formula, space group, case, method, result
Ga₂SnI₆, R3, -, HSE06+D3, calculated energy band gap 2.67 eV
Pb₂CdO₂Cl₂, C2/m, "2D sheet, layer number N = 1", DFT-HSE06, calculated direct band gap 4.235 eV
SnGePbSi₅, Cm, "V_Sn⁰ defect, 32-atom cell, chemical potentials of the pure elements", DFT-r2SCAN, formation energy E_f 1.78 eV
FeRh₂Se₄, P-1, "Cu_Fe defect, 1 in every 4 substituted", MS-PBEl, average DOS within approximately ±0.4 eV of the Fermi level 0.353 states/eV per atom; spin polarization near the Fermi level 6.73 %; total magnetization of the cell 1.352 Bohr magnetons; largest local magnetic moment (spin contribution) 1.577 Bohr magnetons
MgAgSe₂O₆, C2/m, "Oᵢ⁰ defect, 30-atom cell, chemical potentials of the pure elements", DFT-r2SCAN, formation energy E_f -0.53 eV
L12 Ni₃Ge, Pm-3m, "As_Ge defect, 25% As doping", PBEsol+DMFT, max. long-lived d moment (PM state) 0.074 Bohr magnetons; largest instantaneous d-shell magnetic moment 1.004 Bohr magnetons
Ta₂WVS₈, P3m1, -, HSE06+D3(BJ), largest local magnetic moment (spin contribution) 1.206 Bohr magnetons
Sc5Bi3S, P63/mcm, -, DFT-PBEsol, formation energy per atom -1.03 eV per atom